compound; case; theory; remark; result
N_Si associated with H near the interface between SiO₂ and Si(001), model 2; depth in Si = 3.1 Å, relative to interface 1; HISS; "one site in one model; not checked against measurements"; "binding energy (positive if bound) relative to a free H atom (charge 0 before and after) 3.19 eV; binding energy (positive if bound) relative to a free H atom (Fermi level at the VBM of Si) 2.90 eV; binding energy (positive if bound) relative to a free H atom (Fermi level at mid-gap of Si) 3.19 eV; binding energy (positive if bound) relative to a free H atom (Fermi level at the CBM of Si) 3.01 eV"
H-decorated O vacancy near the interface of amorphous HfO₂ on amorphous Al₂O₃; z = 0.9 Å into amorphous Al₂O₃, with z = 0 at interface 1; HISS; "one site in one model; a lower structure may be missing; the passivant doesn't stay bonded at the defect; a nearby site is lower; a lower state of another sort isn't counted; includes a wider rearrangement of the stack; its depth differs with its charge; not checked against measurements"; binding energy (positive if bound) relative to a free H atom (Fermi level at the VBM of amorphous HfO2) 5.59 eV
an O vacancy with added H near the interface of amorphous HfO2 on amorphous SiO2; 1.5 Å into the amorphous SiO2 from interface 1; HSE06; "one site in one model; the passivant doesn't stay bonded at the defect; its depth differs with its charge; not checked against measurements"; binding energy (positive if bound) relative to a free H atom (Fermi level at the VBM of amorphous HfO2) 4.64 eV
carbon substituting for oxygen together with added hydrogen near the amorphous Al₂O₃/amorphous In₃GaZn₂O₈ interface; z = 0.3 Å into amorphous Al₂O₃, with z = 0 at interface 1; HISS; "one site in one model; includes a wider rearrangement of the stack; an unsure charge correction; the passivant doesn't stay bonded at the defect; not checked against measurements"; "binding energy (positive if bound) relative to a free H atom (Fermi level at the VBM of amorphous In3GaZn2O8) 6.10 eV; binding energy (positive if bound) relative to a free H atom (Fermi level at mid-gap of amorphous In3GaZn2O8) 4.51 eV; binding energy (positive if bound) relative to a free H atom (Fermi level at the CBM of amorphous In3GaZn2O8) 3.67 eV"
O-centered Hf₂O dangling bond near the monolayer MoS₂–amorphous HfO₂ interface after H addition; z = 1.4 Å into amorphous HfO₂, with z = 0 at interface 2; HSE06+D3(BJ); "one site in one model; a lower structure may be missing; not checked against measurements"; "binding energy (positive if bound) relative to a free H atom (charge 0 before and after) 5.39 eV; binding energy (positive if bound) relative to a free H atom (Fermi level at the VBM of monolayer MoS2) 5.08 eV; binding energy (positive if bound) relative to a free H atom (Fermi level at mid-gap of monolayer MoS2) 4.69 eV; binding energy (positive if bound) relative to a free H atom (Fermi level at the CBM of monolayer MoS2) 3.63 eV"
As on Si's site with added H near the interface of SiO2 on Si0.75Ge0.25(001) strained to Si; located in Si₀.₇₅Ge₀.₂₅, interface 1 at a distance of 3.5 Å; HSE06; "one site in one model; the passivant doesn't stay bonded at the defect; its depth differs with its charge; not checked against measurements"; "binding energy (positive if bound) relative to a free H atom (Fermi level at the VBM of Si0.75Ge0.25) 0.78 eV; binding energy (positive if bound) relative to a free H atom (Fermi level at mid-gap of Si0.75Ge0.25) 1.24 eV; binding energy (positive if bound) relative to a free H atom (Fermi level at the CBM of Si0.75Ge0.25) 1.70 eV"
an O vacancy with added H near the interface of amorphous Al2O3 on amorphous SiO2; 5.2 Å into the amorphous Al2O3 from interface 1; HISS; "one site in one model; includes a wider rearrangement of the stack; a lower structure may be missing; the passivant doesn't stay bonded at the defect; its depth differs with its charge; not checked against measurements"; "binding energy (positive if bound) relative to a free H atom (Fermi level at the VBM of amorphous Al2O3) 6.67 eV; binding energy (positive if bound) relative to a free H atom (Fermi level at mid-gap of amorphous Al2O3) 3.42 eV"
N on O's site with added H near the interface of amorphous SiO2 on amorphous InGaZnO4 (model 2); 1.8 Å into the amorphous SiO2 from interface 1; HSE06; "one site in one model; the passivant doesn't stay bonded at the defect; includes a wider rearrangement of the stack; an unsure charge correction; not checked against measurements"; binding energy (positive if bound) relative to a free H atom (Fermi level at the VBM of amorphous InGaZnO4) 6.04 eV
C on Ga's site with added H near the interface of SiO2 on the polar faces of GaN; in the GaN, 3.7 Å away from interface 1 with SiO₂, gallium face (0001); r2SCAN; "one site in one model; the passivant doesn't stay bonded at the defect; not checked against measurements"; "binding energy (positive if bound) relative to a free H atom (charge +2 before and after) 4.32 eV; binding energy (positive if bound) relative to a free H atom (charge +1 before and after) 2.66 eV; binding energy (positive if bound) relative to a free H atom (Fermi level at the VBM of GaN) 4.18 eV; binding energy (positive if bound) relative to a free H atom (Fermi level at mid-gap of GaN) 3.00 eV"
an N dangling bond (backed by two Si) with added H near the interface of Si3N4 on the polar faces of GaN; 2.7 Å into the amorphous Si3N4 from interface 1, the Ga face, (0001), of GaN against Si3N4; HISS; "one site in one model; a lower structure may be missing; not checked against measurements"; "binding energy (positive if bound) relative to a free H atom (Fermi level at mid-gap of GaN) 4.57 eV; binding energy (positive if bound) relative to a free H atom (Fermi level at the CBM of GaN) 2.54 eV"
nitrogen substituting for oxygen together with added hydrogen near the amorphous HfO₂/amorphous In₂O₃ interface; z = 0.6 Å into amorphous In₂O₃, with z = 0 at interface 1; HSE06; "one site in one model; not checked against measurements"; binding energy (positive if bound) relative to a free H atom (charge 0 before and after) 4.59 eV
P on Si's site with added H near the interface of HfO2/SiO2 on Si(001); 7.2 Å into the Si from interface 1, the upper (001) face of Si against SiO2; HSE06; "one site in one model; the passivant doesn't stay bonded at the defect; not checked against measurements"; "binding energy (positive if bound) relative to a free H atom (Fermi level at the VBM of Si) 1.10 eV; binding energy (positive if bound) relative to a free H atom (Fermi level at mid-gap of Si) 1.07 eV; binding energy (positive if bound) relative to a free H atom (Fermi level at the CBM of Si) 1.63 eV"
W on Ga's site with added H near the interface of amorphous Al2O3 on β-Ga2O3(-201); 2.3 Å into the β-Ga2O3 from interface 1; HSE06; "one site in one model; the passivant doesn't stay bonded at the defect; its depth differs with its charge; not checked against measurements"; "binding energy (positive if bound) relative to a free H atom (charge +3 before and after) 2.94 eV; binding energy (positive if bound) relative to a free H atom (charge +2 before and after) 2.39 eV; binding energy (positive if bound) relative to a free H atom (charge +1 before and after) 1.30 eV; binding energy (positive if bound) relative to a free H atom (Fermi level at the VBM of β-Ga2O3) 5.28 eV; binding energy (positive if bound) relative to a free H atom (Fermi level at mid-gap of β-Ga2O3) 3.18 eV; binding energy (positive if bound) relative to a free H atom (Fermi level at the CBM of β-Ga2O3) 1.31 eV"
an O vacancy with added H near the interface of Hf0.5Zr0.5O2/SiO2 on Si(001); 0.1 Å into the amorphous Hf0.5Zr0.5O2 from interface 2, the first interface of SiO2 with Hf0.5Zr0.5O2; HISS; "one site in one model; the defect moves or rebonds away from this site; includes a wider rearrangement of the stack; not checked against measurements"; binding energy (positive if bound) relative to a free H atom (charge +1 before and after) 2.36 eV
carbon substituting for oxygen together with added hydrogen near the amorphous HfO₂/amorphous In₃GaZn₂O₈ interface; z = 0.5 Å into amorphous In₃GaZn₂O₈, with z = 0 at interface 1; HSE06; "one site in one model; includes a wider rearrangement of the stack; the passivant doesn't stay bonded at the defect; not checked against measurements"; "binding energy (positive if bound) relative to a free H atom (charge +4 before and after) 2.18 eV; binding energy (positive if bound) relative to a free H atom (charge +3 before and after) 3.32 eV"
an O vacancy with added H near the interface of Al2O3 on In0.5Ga0.5As(110); 0.3 Å into the amorphous Al2O3 from interface 1, the upper (110) face of In0.5Ga0.5As against Al2O3; r2SCAN; "one site in one model; includes a wider rearrangement of the stack; the carrier is trapped on other atoms nearby; the passivant doesn't stay bonded at the defect; its depth differs with its charge; not checked against measurements"; binding energy (positive if bound) relative to a free H atom (charge +1 before and after) 2.95 eV
B on Si's site with added H near the interface of pseudomorphic Si0.75Ge0.25 on Si(001); 7.6 Å into the Si0.75Ge0.25 from interface 1; HSE06; "one site in one model; the passivant doesn't stay bonded at the defect; not checked against measurements"; binding energy (positive if bound) relative to a free H atom (charge -1 before and after) 0.33 eV
Si₂=N• dangling bond with added H near the polar-face Si₃N₄/Al₀.₂₅Ga₀.₇₅N interface; Si₃N₄/Al₀.₂₅Ga₀.₇₅N interface #2 (N-polar, (000-1)), 3.4 Å on the amorphous Si₃N₄ side; r2SCAN; "one site in one model; a lower structure may be missing; not checked against measurements"; "binding energy (positive if bound) relative to a free H atom (Fermi level at mid-gap of Al0.25Ga0.75N) 4.26 eV; binding energy (positive if bound) relative to a free H atom (Fermi level at the CBM of Al0.25Ga0.75N) 2.88 eV"
nitrogen substituting for oxygen together with added hydrogen near the amorphous HfO₂/amorphous InGa₃Zn₂O₈ interface; z = 2.3 Å into amorphous InGa₃Zn₂O₈, with z = 0 at interface 1; HISS; "one site in one model; includes a wider rearrangement of the stack; its depth differs with its charge; the passivant doesn't stay bonded at the defect; not checked against measurements"; "binding energy (positive if bound) relative to a free H atom (charge +5 before and after) 4.51 eV; binding energy (positive if bound) relative to a free H atom (charge +4 before and after) 2.95 eV; binding energy (positive if bound) relative to a free H atom (Fermi level at the VBM of amorphous InGa3Zn2O8) 5.74 eV; binding energy (positive if bound) relative to a free H atom (Fermi level at mid-gap of amorphous InGa3Zn2O8) 3.96 eV"
an O vacancy with added H near the interface of amorphous ZrO2 on amorphous SiO2; 1.2 Å into the amorphous ZrO2 from interface 1; r2SCAN; "one site in one model; the defect moves or rebonds away from this site; a lower structure may be missing; the passivant doesn't stay bonded at the defect; includes a wider rearrangement of the stack; an unsure charge correction; its depth differs with its charge; not checked against measurements"; "binding energy (positive if bound) relative to a free H atom (Fermi level at the VBM of amorphous ZrO2) 5.24 eV; binding energy (positive if bound) relative to a free H atom (Fermi level at mid-gap of amorphous ZrO2) 3.24 eV"
nitrogen substituting for oxygen together with added hydrogen near the amorphous Al₂O₃/amorphous InGaZn₄O₇ interface; z = 6.4 Å into amorphous InGaZn₄O₇, with z = 0 at interface 1; HISS; "one site in one model; includes a wider rearrangement of the stack; not checked against measurements"; "binding energy (positive if bound) relative to a free H atom (charge +4 before and after) 3.71 eV; binding energy (positive if bound) relative to a free H atom (charge +3 before and after) 4.11 eV"
P on Si's site with added H near the interface of HfO2 on Si(001); 8.5 Å into the Si from interface 1, the upper (001) face of Si against HfO2; HISS; "one site in one model; the passivant doesn't stay bonded at the defect; not checked against measurements"; "binding energy (positive if bound) relative to a free H atom (Fermi level at the VBM of Si) 1.18 eV; binding energy (positive if bound) relative to a free H atom (Fermi level at mid-gap of Si) 0.87 eV; binding energy (positive if bound) relative to a free H atom (Fermi level at the CBM of Si) 1.58 eV"
N on O's site with added H near the interface of amorphous Al2O3 on amorphous InGa3Zn2O8; 0.2 Å into the amorphous InGa3Zn2O8 from interface 1; r2SCAN; "one site in one model; not checked against measurements"; "binding energy (positive if bound) relative to a free H atom (charge 0 before and after) 4.53 eV; binding energy (positive if bound) relative to a free H atom (Fermi level at the CBM of amorphous InGa3Zn2O8) 4.41 eV"
magnesium substituting for gallium together with added hydrogen near the amorphous HfO₂/amorphous InGaZnO₄ interface; z = 3.1 Å into amorphous InGaZnO₄, with z = 0 at interface 1; HISS; "one site in one model; its depth differs with its charge; not checked against measurements"; "binding energy (positive if bound) relative to a free H atom (Fermi level at the VBM of amorphous InGaZnO4) 6.75 eV; binding energy (positive if bound) relative to a free H atom (Fermi level at mid-gap of amorphous InGaZnO4) 4.98 eV"